First-principles data

| crystal | case | theory | remark | result |
|---|---|---|---|---|
| rocksalt-structured MgO | (111) film, -1% epitaxial strain, R-3m structure | r2SCAN+rVV10 | not checked against measurements | strain energy relative to the stress-free cell 5.1 meV per formula unit; mean in-plane stress (positive if tensile) -4.5 GPa |
| rs-MgO (16-f.u. supercell, 4 Mg replaced with Be) | single SQS, (001) film coherently strained to TiN, space group P1 | LDA | not checked against measurements | strain energy relative to the stress-free cell 4.3 meV per formula unit; mean in-plane stress (positive if tensile) 3.1 GPa; imposed biaxial strain (positive if tensile) 1.23 % |
| perovskite SrTiO3 | (111) film at -0.5% biaxial strain, space group P-1 | r2SCAN+rVV10 | not checked against measurements; its symmetry isn't settled | strain energy relative to the stress-free cell 2.9 meV per formula unit; mean in-plane stress (positive if tensile) -1.7 GPa |
| rutile-type TiO2 | (111)-oriented film, in-plane lattice constants fixed to those of WO2, space group C2/c | r2SCAN+rVV10 | not checked against measurements | strain energy relative to the stress-free cell 95.9 meV per formula unit; mean in-plane stress (positive if tensile) 7.7 GPa; strain imposed on the film's plane through the basal lattice constant (positive if tensile) 6.62 %; strain imposed on the film's plane through lattice constant c (positive if tensile) -6.06 % |
| rutile TiO2 with 2 La for Ti and 1 O vacancy in 8 formula units | lowest arrangement found, (110) film clamped to the lattice of SnO2, space group P1 | LDA | not checked against measurements; the rutile cell is probably only metastable; the rutile cell is partly reconstructed; for one orientation of the dopants | strain energy relative to the stress-free cell 81.5 meV per formula unit; mean in-plane stress (positive if tensile) -3.5 GPa; strain imposed on the film's plane through the basal lattice constant (positive if tensile) -4.77 %; strain imposed on the film's plane through lattice constant c (positive if tensile) 5.28 % |
| perovskite SrTiO3 with 1 Ti replaced by Zr in a supercell of 4 formula units | (001) epilayer with -1% biaxial strain, sp. gr. P1 | r2SCAN+rVV10 | not checked against measurements; for one orientation of the dopants | strain energy relative to the stress-free cell 1.4 meV per formula unit; mean in-plane stress (positive if tensile) -1.0 GPa |
| rutile TiO2 | (111) film at -2% biaxial strain, space group C2/m | r2SCAN+rVV10 | not checked against measurements | strain energy relative to the stress-free cell 35.8 meV per formula unit; mean in-plane stress (positive if tensile) -9.7 GPa |
| rutile TiO2 supercell (8 formula units) containing 1 oxygen vacancy and 2 Al substituting for Ti | most stable configuration found, (110)-oriented film, -1% in-plane biaxial strain, Cm symmetry | PBEsol | not checked against measurements | strain energy relative to the stress-free cell 9.6 meV per formula unit; mean in-plane stress (positive if tensile) -5.1 GPa |